A C atom (in CH3; bonded to 3 H, and to Si of the surface) of reacted AlMe3 (split into C2H6Al (on O) and CH3 (on Si)) on amorphous SiO2 with 4.1 OH per nm² (coverage 0.69 per nm²) was studied in r²SCAN on r²SCAN+rVV10 geometries (remark: one small patch, and a learned potential made the glass; the surface is metastable, as it has a lower form; other products may be lower), where its C Bader charge (ground state) equals -0.80 e, its final-state partial charge on C from Bader analysis, including the charge of the core hole equals -1.45 e and its screening electrons gained by the adsorbate with the core hole (Bader count, which overstates charge transfer) equals 0.21.